Simulation summary

Nb2VW [P4/mmm, tetragonal] by HSE06 → D(E) averaged from about 0.2 eV below to about 0.2 eV above E_F 1.038 states/eV per atom, ⟨v_F⟩ 5.633 10⁵ m/s, elastic stiffness constant C11 294.9 GPa, elastic stiffness constant C12 175.9 GPa, elastic stiffness constant C13 174.1 GPa, elastic stiffness constant C33 302.9 GPa
SrMg2InGe [I4mm, tetragonal] by PBEsol → D(E) averaged from about 0.2 eV below to about 0.2 eV above E_F 0.277 states/eV per atom